First-principles data

Within PBEsol, V3WGa2C2 in P3m1 is found to have a lowest q = 0 optical phonon frequency ν_opt (minus sign if imaginary) of 86.01 cm^-1, a 300 K lattice-scattering resistivity in the basal plane of 14.13 μΩ cm, an e-ph resistivity at 300 K (I ∥ c) of 72.24 μΩ cm, a λ of 0.297 and a conduction-electron mean free path at 300 K of 6.775 nm.